Simulation summary

Crystal	Case	Theory	Remark	Result
α-cristobalite SiO2(101) with 4.9 single silanols per nm²	reaction O-AlMe(OiPr)* + O3 → O-Al(OiPr)(CH2-OOOH)* (oxidant's insertion; following O-H* + AlMe2(OiPr) → O-AlMe(OiPr)* + CH4; the grafted Al is bonded to one O and one OH of the surface), 1.63 nm² cell	transition-state theory on HSE06-D3(BJ)//r²SCAN+rVV10	not checked against measurements; one determinant describes ozone poorly	log10[k(300 °C)/s⁻¹], starting from the adsorbed state 7.6; log10[k(400 °C)/s⁻¹], starting from the adsorbed state 8.2
clean Si(001)-(2×1)	reaction NH3(g) → NH2* + H* (dissociative adsorption) at neighbouring atoms of two dimers in one row (bare Ge and bare Ge), 2.36 nm² supercell	transition-state theory on rev-vdW-DF2//r²SCAN+rVV10	r2SCAN+rVV10 missed its lab check on barriers; a state with two lone dangling bonds may have a lower, spin-polarized form; the adsorbed state is at another site	log10[k(400 °C)/s⁻¹], starting from the adsorbed state 1.8; log10[k(600 °C)/s⁻¹], starting from the adsorbed state 4.2; log10[k(800 °C)/s⁻¹], starting from the adsorbed state 5.8; log10[k(1000 °C)/s⁻¹], starting from the adsorbed state 6.9
Ge(110) surface with all other surface sites capped by H	reaction Cl* + H* → HCl(g) (recombinative desorption) at two bonded surface atoms (Ge-Cl and Ge-H), 1.36 nm² supercell	transition-state theory on HSE06-D3(BJ)//r²SCAN+rVV10 with a CCSD(T) cluster correction	r2SCAN+rVV10 missed its lab check on barriers; the products lie above the transition state	log k (base 10, s⁻¹), 300 °C -5.6; log k (base 10, s⁻¹), 400 °C -2.8; log k (base 10, s⁻¹), 500 °C -0.7
Si(100)-(2×1), with one H on each dimer atom	reaction Si-H* + ZrCl4 → Si-Cl* + ZrHCl3 (ligand's swap with surface hydrogen), 1.18 nm² cell	transition-state theory on HSE06-D3(BJ)//r²SCAN+rVV10	not checked against measurements; the products lie above the transition state	base-10 log of the elementary-step rate constant, in s⁻¹, from the adsorbed initial state at 300 °C 2.6; base-10 log of the elementary-step rate constant, in s⁻¹, from the adsorbed initial state at 400 °C 4.0